First-principles data

alpha-Al2O3 in R-3c, Ca on Al's site next to Ge on Al's site, charge -1, spin 1/2, about C3 symmetry, nucleus: Ca with 6 O at 2.07 to 2.29 Å, part of the defect, 2.88 Å from the atom with the most spin
functional: HSE06
remark: this charge is never the stable one; the isotropic part lacks core polarization
principal ⁴³Ca hyperfine value (smallest in size): 0.48 MHz
principal ⁴³Ca hyperfine value (middle in size): 0.81 MHz
principal ⁴³Ca hyperfine value (largest in size): 0.81 MHz

perovskite (BaTiO3)_8 containing 6 Ba-site Nd and 6 Ti-site Al, one quasi-random cell, stress-free, space group Ama2, pseudocubic axes a ≤ b ≤ c
functional: PBEsol
remark: the same calculation in r2SCAN+rVV10 missed its lab check; its symmetry isn't settled; one mode may be slightly unstable
soft-mode frequency along a: 168 cm-1
soft-mode frequency along b: 164 cm-1
soft-mode frequency along c: 164 cm-1
soft-mode share of the ionic permittivity along a: 0.34
soft-mode share of the ionic permittivity along b: 0.19
soft-mode share of the ionic permittivity along c: 0.19